| compound | space group | system | theory | E_form [eV] |
|---|---|---|---|---|
| tetragonal rubidium tellurate | I4/mmm | H_{i}^0, 35-atom supercell, referenced to the pure elements | PBEsol | -0.32 |
| orthorhombic Al6As4GaP3 | Imm2 | Ga_{As}^0 (site 4 of 4), 28-atom supercell, referenced to the pure elements | PET-OMat-S (machine-learned potential) | 2.82 |